DFT results

- FeCo2 (103) surface [I4/mmm, no. 139], sites: 1: RPA, on RPBE's structures H2O adsorption energy (RPA) -0.43 eV, NH3 adsorption energy (RPA) -0.76 eV, RPA adsorption energy of H2O relative to that of NH3 0.33 eV